Calculations on a neutral Au vacancy (site 4 of 4) in AlAu8Pd2 [P-1, no. 2] (periodic cell with 33 atoms) with HSE yield an average DOS within approximately ±0.4 eV of the Fermi level of 0.283 states/eV per atom.

Calculations on YBi5Sc2O12 [P1] with GGA-PBEsol yield a median optical transition energy E_med of 5.767 eV and a ΔE_mix vs. R-3 Y3ScO6 and R-3 Bi3ScO6 of 6.547 meV/atom.